Simulation summary

LAK on r2SCAN geometries run on amorphous multicomponent oxide with In, Ga and Zn cations in a mole ratio of 2:3:1, O atom (bonded to 1 In and 2 Ga; 3.39 Å from the defect) at interstitial H (charge +1; as a hydroxyl; nearest metals Ga at 2.4 Å, Ga at 2.6 Å, In at 2.7 Å, Ga at 2.8 Å and Ga at 3.0 Å) (remark: such values missed their lab check; a learned potential made the glass) finished: nuclear quadrupole coupling constant C_Q of ¹⁷O = 4.90 MHz
r²SCAN run on amorphous indium gallium oxide with an atomic In:Ga ratio of 3:1, O atom (bonded to 3 In; 2.81 Å from the defect) at interstitial H (charge +1; as a hydroxyl; nearest metals Ga at 2.4 Å, In at 2.6 Å, In at 2.7 Å, In at 2.9 Å and In at 3.1 Å) (remark: such values missed their lab check; a learned potential made the glass) finished: nuclear quadrupole coupling constant C_Q of ¹⁷O = 4.85 MHz, electric-field-gradient (EFG) asymmetry η = 0.59
HSE06 on r2SCAN geometries run on amorphous indium zinc oxide with an atomic In:Zn ratio of 1:5, O atom (bonded to 4 Zn; 3.91 Å from the defect) at interstitial H (charge +1; as a hydroxyl; nearest metals Zn at 2.2 Å, Zn at 2.4 Å, Zn at 2.4 Å, Zn at 2.7 Å and In at 2.7 Å) (remark: such values missed their lab check; a learned potential made the glass; includes a lasting rearrangement of the glass) finished: nuclear quadrupole coupling constant C_Q of ¹⁷O = 2.97 MHz
r²SCAN run on glassy Ga2O3, O atom (bonded to 3 Ga at 1.84 to 2.13 Å) (the lower in coupling of 2 such), defect-free, quenched sample 7 (remark: such values missed their lab check; a learned potential made the glass; the sign means little, as η is near 1) finished: nuclear quadrupole coupling constant C_Q of ¹⁷O = -5.12 MHz, electric-field-gradient (EFG) asymmetry η = 0.98
r²SCAN run on amorphous indium zinc oxide with an atomic In:Zn ratio of 2:1, O atom (bonded to 3 In and 1 Zn at 2.06 to 2.16 Å), defect-free, quenched sample 5 (remark: such values missed their lab check; a learned potential made the glass) finished: nuclear quadrupole coupling constant C_Q of ¹⁷O = 2.08 MHz, electric-field-gradient (EFG) asymmetry η = 0.70
HSE06 on r2SCAN geometries run on amorphous In-Ga oxide (In:Ga = 1:1), O atom (bonded to 4 In at 2.12 to 2.26 Å), defect-free, quenched sample 5 (remark: such values missed their lab check; a learned potential made the glass; the sign means little, as η is near 1) finished: nuclear quadrupole coupling constant C_Q of ¹⁷O = 2.79 MHz
LAK on r2SCAN geometries run on amorphous In-Ga oxide (In:Ga = 1:5), O atom (bonded to 1 In and 2 Ga; 3.16 Å from the defect) at an O vacancy holding one H (charge -1; as H on metal; the missing O was bonded to 1 In and 2 Ga; nearest metals Ga at 1.4 Å, Ga at 1.6 Å, In at 2.4 Å, Ga at 2.9 Å and Ga at 3.4 Å) (remark: such values missed their lab check; a learned potential made the glass; metals trap two of the electrons, and in HSE06 such forms are almost never as stable as charge +1) finished: nuclear quadrupole coupling constant C_Q of ¹⁷O = 5.23 MHz
HSE06 on r2SCAN geometries run on amorphous indium gallium oxide with an atomic In:Ga ratio of 1:2, O atom (bonded to 2 In and 2 Ga; 3.70 Å from the defect) at interstitial H (charge -1; as a hydroxyl; nearest metals Ga at 2.4 Å, Ga at 2.5 Å, Ga at 2.6 Å, Ga at 2.6 Å and In at 2.8 Å) (remark: such values missed their lab check; a learned potential made the glass; metals trap two of the electrons, and in HSE06 such forms are almost never as stable as charge +1; includes a lasting rearrangement of the glass) finished: nuclear quadrupole coupling constant C_Q of ¹⁷O = -2.85 MHz
r²SCAN run on amorphous multicomponent oxide with In, Ga and Zn cations in a mole ratio of 2:1:1, O atom (bonded to 1 In, 1 Ga and 1 Zn; 2.76 Å from the defect) at an O vacancy holding one H (charge -1; as H on metal; the missing O was bonded to 1 In, 1 Ga and 1 Zn; nearest metals Zn at 1.5 Å, Ga at 1.8 Å, In at 2.0 Å, Ga at 2.7 Å and Zn at 3.5 Å) (remark: such values missed their lab check; a learned potential made the glass; the structure isn't a minimum in HSE06; it may ionize in a larger cell; metals trap two of the electrons, and in HSE06 such forms are almost never as stable as charge +1) finished: nuclear quadrupole coupling constant C_Q of ¹⁷O = 3.91 MHz, electric-field-gradient (EFG) asymmetry η = 0.52
HSE06 on r2SCAN geometries run on amorphous multicomponent oxide with In, Ga and Zn cations in a mole ratio of 10:1:1, O atom (bonded to 3 In and 1 Zn; 3.25 Å from the defect) at an O vacancy holding two H (charge 0; as two H on metals; the missing O was bonded to 2 In and 1 Ga; nearest metals In at 1.8 Å, In at 2.1 Å, Ga at 2.9 Å, In at 3.2 Å and In at 3.5 Å) (remark: such values missed their lab check; a learned potential made the glass) finished: nuclear quadrupole coupling constant C_Q of ¹⁷O = -2.03 MHz
HSE06 on r2SCAN geometries run on amorphous multicomponent oxide with In, Ga and Zn cations in a mole ratio of 3:2:1, O atom (bonded to 2 In and 1 Ga; 3.11 Å from the defect) at an O vacancy holding one H (charge +1; as H on metal; the missing O was bonded to 3 In and 1 Ga; nearest metals In at 2.1 Å, In at 2.3 Å, In at 2.3 Å, Ga at 2.4 Å and Ga at 3.7 Å) (remark: such values missed their lab check; a learned potential made the glass) finished: nuclear quadrupole coupling constant C_Q of ¹⁷O = 5.44 MHz
LAK on r2SCAN geometries run on glassy In2O3, O atom (bonded to 3 In; 3.75 Å from the defect) at an O vacancy (charge +2; the missing O was bonded to 3 In; nearest metals In at 2.2 Å, In at 2.4 Å, In at 2.6 Å, In at 3.0 Å and In at 3.4 Å) (remark: such values missed their lab check; a learned potential made the glass) finished: nuclear quadrupole coupling constant C_Q of ¹⁷O = 3.07 MHz
HSE06 on r2SCAN geometries run on amorphous multicomponent oxide with In, Ga and Zn cations in a mole ratio of 2:1:2, O atom (bonded to 1 In, 1 Ga and 1 Zn; 2.54 Å from the defect) at an O vacancy (charge +2; the missing O was bonded to 2 In and 1 Zn; nearest metals In at 1.7 Å, In at 2.4 Å, Zn at 2.8 Å, Ga at 3.1 Å and Zn at 3.5 Å) (remark: such values missed their lab check; a learned potential made the glass; the sign means little, as η is near 1) finished: nuclear quadrupole coupling constant C_Q of ¹⁷O = -5.20 MHz
HSE06 on r2SCAN geometries run on amorphous Ga-Zn oxide (Ga:Zn = 1:5), O atom (bonded to 4 Zn at 1.93 to 2.01 Å), defect-free, quenched sample 7 (remark: such values missed their lab check; a learned potential made the glass) finished: nuclear quadrupole coupling constant C_Q of ¹⁷O = -2.90 MHz
r²SCAN run on amorphous indium zinc oxide with an atomic In:Zn ratio of 1:2, O atom (bonded to 2 In and 1 Zn at 2.02 to 2.18 Å), defect-free, quenched sample 5 (remark: such values missed their lab check; a learned potential made the glass) finished: nuclear quadrupole coupling constant C_Q of ¹⁷O = 1.86 MHz, electric-field-gradient (EFG) asymmetry η = 0.83
LAK on r2SCAN geometries run on amorphous gallium zinc oxide with an atomic Ga:Zn ratio of 5:1, O atom (bonded to 4 Ga; to 3 Ga without the defect; 3.95 Å from the defect) at an O vacancy holding one H (charge -1; as H on metal; the missing O was bonded to 3 Ga; nearest metals Ga at 1.9 Å, Ga at 2.0 Å, Ga at 2.5 Å, Ga at 2.9 Å and Zn at 3.0 Å) (remark: such values missed their lab check; a learned potential made the glass; metals trap two of the electrons; includes a lasting rearrangement of the glass; the sign means little, as η is near 1) finished: nuclear quadrupole coupling constant C_Q of ¹⁷O = -2.54 MHz